Simulation summary

We ran r2SCAN+D3(BJ)-ATM on TaSbO5 (P4/n, tetragonal) and found that its atomic volume is 13.2 Å³ per atom.

When TaMo2SiC4 (P3m1, trigonal) is calculated with HSE06, the formation energy is 0.11 eV/atom.

We ran PET-OMat-S (machine-learned potential) on Ag4Sn2S2TeSe3 (P1) and found that its atomic volume is 28.2 Å³ per atom.

We ran PBEsol on Nb3CrC4 (Pm-3m, cubic) (-2% biaxial strain parallel to (001)) and found that its mean density of states in a window of roughly ±0.2 eV centred on E_F is 0.393 states/eV per atom, its spin polarization near E_F is 11.77 %, its highest spin magnetic moment among all atomic sites is 1.792 μ_B, its E_strained − E_unstrained is 21.76 meV per atom and its average in-plane stress (σ_xx + σ_yy)/2 (tensile > 0) is -17.04 GPa.

When Mg3CdO4 (Cmmm, orthorhombic) is calculated with revTPSS, the atomic volume is 10.5 Å³ per atom.

When Hg4TeS3 (P-43m, cubic) is calculated with r²SCAN, the calculated E_gap is 0.00 eV.

When VHf2NbC4 (Pmmm) is calculated with r²SCAN, the atomic volume is 11.3 Å³ per atom.

When Ga2AlN2P (P3m1, trigonal) ((11-20)-plane biaxial strain: +2%, cell clamped out of plane) is calculated with r²SCAN, the mean density of states in a window of roughly ±0.2 eV centred on E_F is 0.059 states/eV per atom, the unscreened plasma energy averaged over polarisation directions is 1.729 eV, the ρ × λ (directional average) is 87.91 10⁻¹⁶ Ω m², the E_strained − E_unstrained is 11.49 meV per atom and the average in-plane stress (σ_xx + σ_yy)/2 (tensile > 0) is 6.421 GPa.

When Nb2V3Al (R-3m, rhombohedral) is calculated with r²SCAN, the formation energy is -0.16 eV/atom.

We ran HSE06 on BaSrAl4S4Se4 (C222, orthorhombic) (pressure: 4 GPa) and found that its lowest zone-center optical phonon frequency (negative if imaginary) is 32.70 cm⁻¹.

When Ga5PAs4 (I-4m2, tetragonal) is calculated with PBEsol, the shear sound speed (polycrystalline) is 2.972 km s⁻¹ and the Debye temperature from elastic constants is 349.6 K.

We ran PET-OMAD-S (machine-learned potential) on Au2CuAl (P4/mmm, tetragonal) and found that its B_0 is 141 GPa.